First-principles data

α-Al2O3 [R-3c], Zn on Al's site next to interstitial H, charge 0, C1 symmetry, atom: the defect's H, with 1 O as neighbours by r²SCAN => H···O distance to the nearest acceptor that the O–H bond points toward 1.75 Å, O···O distance to the nearest acceptor that the O–H bond points toward 2.71 Å, O-H···O angle to the nearest acceptor that the O-H bond points toward 163 °
gas-phase dissociation Si(vinyl)F2⁺ → SiF2⁺ + C2H3 by ωB97M-V//ωB97X-D3(BJ) (remark: not checked against measurements) => reaction energy for dissociation at 0 K 5.40 eV
hafnium zirconate [Pc], H_i–H_i, polar orthorhombic phase, Hf and Zr in alternate (001) planes, charge 0, C1 symmetry, local vibrational mode: the 4th highest of 4, mainly a rattling of the whole H2 molecule by r²SCAN => proportion of the vibrational mode's kinetic energy carried by the other atom of the defect's H pair 0.55, kinetic energy distribution (KED) fraction for one of the two H atoms in the defect 0.35
reaction MoCp2Cl* + Al(CH3)3Cl* → Mo(CH3)Cp2Cl* + Al(CH3)2Cl* on Mo(110) by harmonic transition-state theory on r2SCAN+rVV10//rev-vdW-DF2 (remark: the same calculation in rev-vdW-DF2 missed its lab check on barriers; a pose with a barely broken bond is lower; close to its periodic image, so may depend on the cell's size; the barrier may be far too high, as the path may not begin at the reactant's lowest pose; only an estimate, as no saddle converged) => base-10 logarithm of the per-site forward rate constant in s⁻¹ at 200 °C and unit coverages -11.7, base-10 logarithm of the per-site forward rate constant in s⁻¹ at 300 °C and unit coverages -7.7, base-10 logarithm of the per-site forward rate constant in s⁻¹ at 400 °C and unit coverages -4.9
gaseous TiO, name: titanium monoxide by B2GP-PLYP-D3(BJ)//ωB97X-D3(BJ) (remark: not checked against measurements) => vertical ionisation energy (VIE) 6.79 eV, EA (vertical) 1.05 eV, adiabatic electron affinity (EA_a) 1.10 eV, anion vertical electron detachment energy (VEDE) 1.09 eV
α-cristobalite SiO2(101) terminated by 4.9 non-geminal single silanol groups per nm², reaction O-AlMe2* + O3 → O-AlMe(CH2-OOOH)* (oxidant's insertion; following O-H* + AlMe3 → O-AlMe2* + CH4; the grafted Al is bonded to one O and one OH of the surface), in-plane supercell area 1.63 nm² by transition-state theory on HSE06-D3(BJ)//r2SCAN+rVV10 (remark: not checked against measurements; a lower path may exist; one determinant describes ozone poorly) => log10(k/s⁻¹) from the adsorbed state at 300 °C 7.5, log10(k/s⁻¹) from the adsorbed state at 400 °C 8.2
adsorbed CHC on the (111) surface of copper, slab cell with a surface area of 0.9 nm² by optB88-vdW//rev-vdW-DF2 => average formation energy per adsorbate at a coverage of 13.3 nm⁻², relative to gas-phase CH4 and H2 4.91 eV
underdense amorphous InGaZnO4 of density 4.75 g/cm³, In atom (bonded to 5 O at 2.06 to 2.20 Å), defect-free, melt-quenched sample 5 by r²SCAN (remark: such values missed their lab check, which had only other elements; a learned potential made the glass; the sign means little, as η is near 1) => ¹¹⁵In quadrupolar coupling constant C_Q 180 MHz, η (EFG) 0.96
bare W(110) surface, MoOCl4 adsorbed on a full inhibitor layer of butylphosphonic acid (bound by BuPO3H2 → PC4H10O3* + ½ H2; 5.4 per nm²), 1.48 nm² surface unit cell, gas-phase pressure of 10 Pa by transition-state theory on optB88-vdW//r2SCAN+rVV10 (remark: not checked against measurements; each molecule is taken to wait as the bound ion; the adsorbed precursor is ionized, so this holds only at about one per cell; with estimated vibrations) => log10 of the equilibrium fractional coverage of the molecular (non-dissociated) precursor state at 400 °C, ignoring its reactions 0.0
gas-phase reaction AsH2(hmds) → AsH2 + hmds, hmds: bis(trimethylsilyl)amido by ωB97M-V//PBE0-D3(BJ) (remark: not checked against measurements) => bond dissociation enthalpy at 298 K 285.1 kJ mol⁻¹, ΔG (298 K, 1 bar) 227 kJ mol⁻¹, ΔG (500 K, 1 bar) 189 kJ mol⁻¹, ΔG (700 K, 1 bar) 151 kJ mol⁻¹
silicon (111) surface with one CH3 bonded to every outermost atom by r2SCAN ΔSCF on r2SCAN+rVV10 geometries => interior Si 2p3/2 XPS peak position (ca. 5 Å deep) on a vacuum-referenced binding-energy scale calibrated with one measured line 103.05 eV
cyclo[CCHCHCHCHCH] adsorbed on Al-terminated RuAl(100) precovered with 7.4 Al per nm², slab cell with a surface area of 1.07 nm² by rev-vdW-DF2 => shortest C–Al bond length between adsorbate and surface 2.00 Å, maximum C-C bond length within the adsorbate 1.41 Å